Computed values

1. FeMnS₃Tl (space group Pmm2, #25): r²SCAN energy of formation -0.69 eV per atom
2. Ge₇Pa₃Si₂ (space group P4/mmm, #123): r²SCAN computed band gap 0.00 eV
3. Fe₃K₂LiSe₄ (space group Cm, #8): r²SCAN volume 22.2 Å³ per atom
4. Ge₂Ni₆P (space group I4/mmm, #139): r²SCAN volume 12.7 Å³ per atom
5. AcO₆SrTcV (space group C2/m, #12): r²SCAN energy of formation -2.86 eV per atom
6. N₅SiTh₂Y (space group P4/ncc, #130): r²SCAN computed band gap 2.48 eV
7. MnPRh (space group P4/nmm, #129): r2SCAN+rVV10 volume 13.8 Å³ per atom
8. InS₂Ta (space group P6̄m2, #187): r2SCAN+rVV10 density 7.29 g/cm³, energy above competing phases -42 meV/atom, cohesive energy 5.31 eV/atom, states at Fermi level 0.33 per eV per atom